First-principles data

monoclinic hafnia, Ag$_\text{i}$, charge 0, spin 1/2, about C1 symmetry, nucleus: O with 3 Hf at 2.15 to 2.16 Å and 1 Ag at 2.18 Å, 2.18 Å from the atom with the most spin; r2SCAN on HSE06 geometries (remark: this charge is never the stable one; in a test radical the isotropic part was over 25% off the all-electron value); a$_{iso}$(¹⁷O): -32.8 MHz; anisotropic ¹⁷O hyperfine coupling constant b (A∥ = a + 2b): -13.2 MHz